Computed values

1. ZrNbRu2 intermetallic (space group Fm-3m), (110) face, 9.0 Å thick film: vdW-DF-C09 (remark: doubtful: it includes the strain energy of another functional's geometry) surface energy per unit area 2.42 J m-2
2. sodium magnesium aluminum selenide (NaMg2AlSe4) (space group I-42m), (100) face, 9.4 Å thick film: DFT (r2SCAN) surface energy per unit area 0.68 J m-2